First-principles data

Mn2CuO4 (space group Imma, orthorhombic) by r2SCAN -> bulk modulus 169 GPa; vs expt.: Mn2CuO4 (Fd-3m): bulk modulus 198 GPa
Ag2CdIn2S5 (space group C2221) by r2SCAN -> bulk modulus 59 GPa
Sn2Mo (space group P6222, hexagonal) by r2SCAN -> bulk modulus 126 GPa
SnPb2O6 (space group C2/c, monoclinic) by r2SCAN -> bulk modulus 124 GPa
Al2Cu3Pt3 (space group Pmmm, orthorhombic) by r2SCAN -> bulk modulus 199 GPa
FeMn2B2 (space group Cmmm, orthorhombic) by r2SCAN -> bulk modulus 212 GPa
SrCu2O4 (space group P4/mnc) by r2SCAN -> bulk modulus 70 GPa
Zn2CaAs2 (space group P-3m1, trigonal) by r2SCAN -> bulk modulus 65 GPa